compound & symmetry & system & method & remark & result \\
\hline
RaPbF$_{6}$ & Cmme & - & r2SCAN & - & volume 16 Å³ per atom \\
V$_{5}$MoGeSi & Pmm2 & - & r2SCAN & - & shear modulus 100 GPa; Young's modulus 260 GPa \\
Mg$_{2}$InB$_{2}$ & P$\bar{6}$m2 & - & PBEsol & - & resistivity at 300 K 9 μΩ cm \\
KLaCu$_{2}$B$_{2}$Se$_{6}$ & P$\bar{3}$ & - & HSE06 & - & calculated least direct gap 2.77 eV; calculated band gap with spin-orbit coupling 2.69 eV; density 3.91 g/cm³; energy above competing phases 71 meV/atom \\
ReTcB$_{4}$(1 0 2) & Pmma & - & r2SCAN & - & work function 4.8 eV \\
Ba$_{2}$MgTaO$_{6}$ & Fm$\bar{3}$m & - & r2SCAN+rVV10 & - & formation energy -3.1 eV per atom \\
SF$_{4}$(1 1 1) & Fdd2 & - & r2SCAN+rVV10 & - & surface energy 0.1 J/m² \\
Na$_{3}$AgCu$_{4}$O$_{8}$ & C2/m & - & r2SCAN+U & - & shear modulus 30 GPa; Young's modulus 79 GPa \\
Ta$_{3}$CuAl$_{2}$C & Fd$\bar{3}$m & - & r2SCAN & - & volume 14 Å³ per atom \\
InGa$_{2}$Al$_{2}$Sb$_{5}$ & C2 & carriers: holes & PBEsol, with the gap widened to HSE06's & - & electronic permittivity with the gap widened to HSE06's 12.2; static permittivity with the gap widened to HSE06's 13.7 \\
Na$_{3}$Li$_{3}$Lu$_{4}$O$_{9}$ & R3m & - & HSE06 & - & net magnetic moment 0.0 μB per atom \\
SrLaNiH5 & P21/m & - & r2SCAN & - & volume 12 Å³ per atom \\
NaSrCaGeN$_{3}$(0 0 1) & C2/m & - & r2SCAN & may be polar & surface energy 1.8 J/m² \\
Re$_{3}$ON & P6$_{3}$mc & - & r2SCAN & - & net magnetic moment 0.0 μB per atom \\
MnAlB & Cmcm & - & r2SCAN & - & largest atomic moment 2.37 μB; magnetisation 0.00 T; size of the spin polarisation at Fermi level 0.00 %; lead of parallel spins over the best other order -97 meV per magnetic atom \\
Sc$_{2}$BeSi$_{3}$(21$\bar{3}$1) & P6/mmm & - & r2SCAN+rVV10 & - & surface energy 1.5 J/m² \\